Crystal & Symmetry & System & Functional & Remark & Result \\
\hline
Cd$_4$HgS$_4$Se (010) surface & Imm2 & 8.3 Å thick film & DFT-PBEsol & - & electron affinity 4.5 eV \\
Sc10Ga3Bi3 & P-62m & neutral Sc-on-Bi antisite, 32-atom cell, from the pure elements & DFT-PBEsol & - & defect formation energy 3.0 eV \\
InTeS (001) surface & P2$_1$/c & 13.2 Å thick film & HSE12 & - & calculated band gap 1.2 eV \\
MoSSe & Pmma & nanosheet, 1 monolayer & r²SCAN+rVV10 & - & ionization energy 5.8 eV \\
Nb8As3P5 & Cmm2 & neutral Nb vacancy (site 3 of 5), 32-atom cell & vdW-DF3-opt1 & - & density of states within about 0.4 eV of the Fermi level 0.454 states/eV per atom \\
FeCo2 & C2/m & - & PBEsol+SOC & - & net moment 2.0 μB/atom \\
BeZnCd$_2$SeTe$_3$ & Cm & - & DFT-HSE06 & - & elastic Debye temperature 210.7 K \\
diiron silicide (Fe$_2$Si) & P$\bar{3}$m1 & Sb at the Si position, 8.33% Sb substitution & DFT-r2SCAN & doubtful & density of states within about 0.4 eV of the Fermi level 0.429 states/eV per atom; spin polarisation near the Fermi level 30.99 %; net spin moment of the cell 25.19 μB; largest spin moment on one atom 2.833 μB \\
CsCaSbBr$_6$ (11$\bar{2}$0) surface & P312 & 14.7 Å thick film & SCAN+rVV10 & doubtful: it includes the strain energy of another functional's geometry & surface energy 0.2 J/m2 \\
Sc$_2$TiGa$_9$ & P4/mmm & - & r²SCAN+rVV10 & - & density of states within about 0.4 eV of the Fermi level 0.371 states/eV per atom \\
PtNi$_3$Al$_4$ & I4/mmm & Sn at the Al position, substituted fraction x = 1/16 & DFT-HSE06 & - & substitution energy 1.6 eV \\
BaAuGe & P2$_1$3 & Cd at the Au position, substituted fraction x = 1/8 & DFT-r2SCAN & - & lattice constant a 6.973 Å; mean distance from the doped site to its 3 nearest neighbours 2.637 Å; change in volume per atom 1.430 % \\
RbNa$_2$Bi (010) surface & Pmmn & 10.8 Å thick film & r²SCAN+rVV10 & - & surface energy 0.3 J/m2 \\
hP12-tungsten diboride & P6$_3$/mmc & Bi at the W position, substituted fraction x = 1/16 & HSE12s & - & density of states within about 0.4 eV of the Fermi level 0.231 states/eV per atom \\
Ta$_4$AlRh$_{11}$ & I4/mmm & - & MS2 & - & density of states within about 0.4 eV of the Fermi level 0.453 states/eV per atom \\
CaRhGe$_2$ & C2/m & neutral vacancy on the Rh sublattice, pure-element reservoirs, 32-atom supercell & DFT-PBEsol & - & defect formation energy 2.0 eV \\
half-Heusler TiRhSb & - & - & DFT (LDA) & - & mean electronic relative permittivity 19.30; long-wavelength refractive index (mean over directions) 4.393; birefringence (extraordinary less ordinary index) 0.000 \\
LaO2 & C2/m & - & DFT-HSE06 & - & shortest distance between two atoms 1.458 Å \\
Nb$_3$Mo$_2$CrC$_2$N$_4$ & Cm & - & DFT-HSE06 & - & calculated band gap 0.0 eV \\
YNiAl$_3$ & Pnma & - & DFT-HSE06 & - & calculated band gap 0.0 eV \\
Ta$_2$Nb$_4$As$_3$P$_3$ & C2 & Ge at the P position (next to 3 Nb and 3 Ta), substituted fraction x = 1/9 & DFT-r2SCAN & - & substitution energy 1.8 eV \\
indium monosulfide (InS) & Pnnm & Fe at the S position, substituted fraction x = 1/16 & DFT-HSE06 & - & lattice constant a 5.020 Å; lattice constant b 10.41 Å; lattice constant c 3.980 Å; mean distance from the doped site to its 3 nearest neighbours 2.566 Å; change in volume per atom 1.790 % \\
Nb$_5$B$_2$As & Fmmm & neutral vacancy on the Nb sublattice (3-fold site), pure-element reservoirs, 32-atom supercell & r²SCAN-L & doubtful: it includes the strain energy of another functional's geometry & defect formation energy 3.6 eV \\
AuGa$_2$Se$_4$ & P$\bar{4}$2m & neutral vacancy on the Au sublattice, calculated in a cell of 28 atoms & DFT-HSE06 & - & density of states within about 0.4 eV of the Fermi level 0.197 states/eV per atom \\
La$_2$Pd$_4$GeAs$_3$ & P$\bar{4}$m2 & - & HSE12s & - & density of states within about 0.4 eV of the Fermi level 0.341 states/eV per atom \\
YCuMnGe2 & I-4m2 & neutral Ge-on-Mn antisite, 25-atom cell & DFT-PBEsol & - & density of states within about 0.4 eV of the Fermi level 0.498 states/eV per atom; spin polarisation near the Fermi level -23.44 %; net spin moment of the cell 10.88 μB; largest spin moment on one atom 2.621 μB \\
Sc$_4$Pd$_2$AuAg & R$\bar{3}$m & neutral Pd antisite on the Au site, calculated in a cell of 32 atoms & DFT-PBEsol & - & density of states within about 0.4 eV of the Fermi level 0.822 states/eV per atom \\
FeBi$_2$HfO$_6$ & P2$_1$/c & Sn at the Bi position, substituted fraction x = 1/8 & r²SCAN+rVV10 & - & net spin moment of the cell 17 μB; largest spin moment on one atom 3.752 μB \\
CsAcS$_2$ (11$\bar{2}$0) surface & R$\bar{3}$m & 4.4 Å thick film & DFT-PBEsol & - & electron affinity 1.8 eV \\
MgCuAs & P63mc & (10-10) surface, 7.1 Å film & BEEF-vdW & doubtful: it includes the strain energy of another functional's geometry & surface energy 0.9 J/m2 \\
La$_2$Ni$_2$Ga (100) surface & P4/mbm & 3.6 Å thick film & DFT-HSE06 & doubtful & density of states within about 0.2 eV of the Fermi level 0.507 states/eV per atom \\
LaFeSn$_3$ (100) surface & I4mm & 9.3 Å thick film & vdW-DF2 & - & work function 4.3 eV \\